1. triclinic ordered Cs0.4Na0.2Li0.4Br (#1): TASK hole effective mass (harmonic mean over directions) 2.729 mₑ
2. tetragonal Ru4WV5 (#123): MACE-MPA-0 (machine-learned potential) G_Hill 76.43 GPa, VRH Young's modulus 207.2 GPa, C11 310.9 GPa, C12 222.1 GPa, C13 189.6 GPa, C33 326.2 GPa
3. orthorhombic WVB4 (#47), [100] axis strained uniaxially by +1%: r2SCAN volume 8.3 Å³ per atom
4. rhombohedral Mg3N2 (#167): r2SCAN lattice parameter a 5.378 Å, c-axis lattice parameter 14.25 Å, calculated density 2.817 g/cm^3, mean nearest-neighbour distance 2.086 Å; vs observed: Mg3N2 (Ia-3): density = 2.71 g/cm³ (specific gravity)
5. rhombohedral Al7P2As3N2 (#160): PBEsol volume 18.4 Å³ per atom
6. alpha-SrSiO3, -1% biaxial strain parallel to (010): HSE06 calculated smallest direct gap 6.523 eV
7. monoclinic ordered Ag2HfSe2.5S0.5 (#6): HSE06 onset energy of strong light absorption (abs. coeff. 10/μm) 2.370 eV, reflectance at 589 nm 30.83 %, refractive index n (λ = 589 nm) 3.483, k (589 nm) 0.207, refractive index n (λ = 193 nm) 1.941, k (193 nm) 1.651
8. MoCu2 (I4/mmm): HSE06 calculated band-gap energy 0.00 eV